Computed values

ZnAlSn (No. 129) was studied in DFT-r2SCAN, where its optical reflectivity R at 450 nm equals 87 %, its optical reflectivity R at 550 nm equals 87 %, its optical reflectivity R at 633 nm equals 86 % and its optical reflectivity R at 650 nm equals 86 %. Within r²SCAN+rVV10, TlCuSbSe3 (P21/m) is found to have an optical reflectivity R at 450 nm of 44 %, an optical reflectivity R at 550 nm of 40 %, an optical reflectivity R at 633 nm of 39 % and an optical reflectivity R at 650 nm of 38 %. ThSiH (No. 63) was studied in DFT-r2SCAN, where its optical reflectivity R at 450 nm equals 43 %, its optical reflectivity R at 550 nm equals 46 %, its optical reflectivity R at 633 nm equals 51 % and its optical reflectivity R at 650 nm equals 53 %. Within DFT-r2SCAN, Hf2InC (hafnium indium carbide) (No. 160) is found to have an optical reflectivity R at 450 nm of 43 %, an optical reflectivity R at 550 nm of 43 %, an optical reflectivity R at 633 nm of 47 % and an optical reflectivity R at 650 nm of 47 %. Within DFT-r2SCAN, CaAg2Al3 (No. 191) is found to have an optical reflectivity R at 450 nm of 57 %, an optical reflectivity R at 550 nm of 58 %, an optical reflectivity R at 633 nm of 64 % and an optical reflectivity R at 650 nm of 65 %. Within DFT-r2SCAN, W8Mn (No. 139) is found to have an optical reflectivity R at 450 nm of 54 %, an optical reflectivity R at 550 nm of 53 %, an optical reflectivity R at 633 nm of 58 % and an optical reflectivity R at 650 nm of 59 %. MnRuBe4 (F-43m) was studied in DFT-r2SCAN, where its optical reflectivity R at 450 nm equals 56 %, its optical reflectivity R at 550 nm equals 58 %, its optical reflectivity R at 633 nm equals 52 % and its optical reflectivity R at 650 nm equals 52 %. Ce3CBi (Pm-3m) was studied in DFT-r2SCAN, where its optical reflectivity R at 450 nm equals 38 %, its optical reflectivity R at 550 nm equals 34 %, its optical reflectivity R at 633 nm equals 33 % and its optical reflectivity R at 650 nm equals 33 %.